LaMnSbO6 [P312], at 3 GPa; DFT-HSE06; net spin moment: 0.3 μB/atom
Rb2LaYO4 [P2/m], on the lattice of K2LaYO4; DFT-r2SCAN; computed band-gap energy: 3.5 eV
B2 InP; GW (G₀W₀@PBEsol) (remark: doubtful: the k-mesh, or the interpolation on it, may be too coarse); electronic DOS in a window of about ±0.2 eV centered on the Fermi energy: 0.628 states/eV per atom
RhTlS2 [No. 160]; BEEF-vdW; formation enthalpy: -0.5 eV per atom